Computed values

According to optB88-vdW, Ba3SnS4 (barium tin sulfide) in Pm-3m has a volume of 32.0 Å³ per atom. According to PBEsol, anti-Ruddlesden-Popper Ca4Sb2O in I4/mmm ((001) in-plane biaxial strain of -3%) (remark: without LO-TO splitting) has an ω_max(Γ) of 417 1/cm. According to PBE, NiCu3 in R-3m has a N(E) within ~0.2 eV of EF of 0.535 states/eV per atom and an average vF of 5.299 10⁵ m/s. At the PBE+U level, Ag2 Co1 Ge2 O6 in Fdd2 shows a largest single-site spin moment (m_max) of 2.680 μB. According to PBE, LuIn2GaO6 (lutetium indium gallium oxide) in P-6m2 has a volume of 13.3 Å³ per atom. At the Stillinger-Weber (force field) level, ordered Cd0.5Hg0.5Te in P3m1 (+2.4% axial strain along [1-100] at fixed cross-section) shows an E(ε) − E(0) of 3.975 meV atom⁻¹ and an axial stress under uniaxial loading (tensile positive) of 1.536 GPa. At the MACE-MPA-0 (machine-learned potential) level, intermetallic TiNb2Mo3Co7 in R3m (remark: without LO-TO splitting) shows an ω_max(Γ) of 277 1/cm. According to AM05, Li2ThN2 (lithium thorium nitride) in P-3 has a calculated smallest direct gap of 2.302 eV.